First-principles data

- tetragonal YHfZn2 (space group P4/mmm): PBEsol resistivity at 300 K 54 μΩ cm
- cubic zirconium carbide: PBEsol resistivity at 300 K 16 μΩ cm [experiment: resistivity = 68 μΩ cm]
- tetragonal PtLi2In (space group P4/mmm): PBEsol resistivity at 300 K 12 μΩ cm
- CuAl2-type AgIn2: PBEsol resistivity at 300 K 10 μΩ cm
- trigonal Ru2Ni (space group P-3m1), (0001)-plane biaxial strain: +0.8%: r²SCAN resistivity at 300 K 17 μΩ cm
- rhombohedral Zr2GaC (space group R3m): r²SCAN (remark: doubtful: the cell's symmetry or starting geometry may have kept it from a lower structure) resistivity at 300 K 34 μΩ cm
- hexagonal ordered Zr2In0.5Al0.5 (space group P-6m2): PBEsol resistivity at 300 K 70 μΩ cm
- orthorhombic TaMoAs2 (space group Imm2), (100)-plane biaxial strain: -2%: PBEsol resistivity at 300 K 26 μΩ cm